Calculated properties

We ran HSE06 on r2SCAN geometries on an O atom (bonded to 1 In and 2 Ga; 3.01 Å from the defect) at an O vacancy holding one H (charge +1; as H on metal; the missing O was bonded to 4 Ga; nearest metals Ga at 1.9 Å, Ga at 2.1 Å, Ga at 2.5 Å, Ga at 2.7 Å and Ga at 3.0 Å) in amorphous In-Ga oxide (In:Ga = 1:5) (remark: such values missed their lab check; a learned potential made the glass; the structure isn't a minimum in HSE06; includes a lasting rearrangement of the glass) and found that its C_Q(¹⁷O) is 5.45 MHz.